Simulation summary

Within DFT (PBEsol), LaLuAl2O6 [R32] is found to have a mean atomic volume of 10.4 Å³ per atom. CdCoO₃ [P4/mmm] (initial symmetry P4/mmm) was studied in DFT (PBEsol) (remark: doubtful), where its length of lattice vector a equals 3.604 Å and its lattice parameter c equals 3.941 Å. Within DFT (PBEsol), Cs₃LaBr₆ [Fm3̄m] (in the Cs₃YBr₆ lattice) is found to have an average electron effective mass of 0.41 m0. Within PBE+U, YCr3Co4O12 [Im-3] is found to have a formation enthalpy of -1.85 eV/atom. NbVO4 [Pmn21] was studied in DFT (PBEsol), where its magnetic moment equals 0.32 μ_B/atom. Within SevenNet-l3i5+D3(BJ) (machine-learned potential), AuTeI [P2₁/c] ((010) plane strained biaxially by -1.5%) (remark: doubtful: it relaxed to a cell whose proportions differ from the given one's by over 8%) is found to have an E_strain of 1.403 meV atom⁻¹ and a mean biaxial stress (tension positive) of -0.515 GPa. Within SevenNet-0 (machine-learned potential), Pb₂HfSnO₆ [P4/mmm] is found to have a mean atomic volume of 14.2 Å³ per atom. Within DFT (PBEsol), Li [Fm3̄m] is found to have a bulk modulus of 14 GPa. When Li (Im-3m) is measured, the bulk modulus is 11.8 GPa (298 K, isothermal).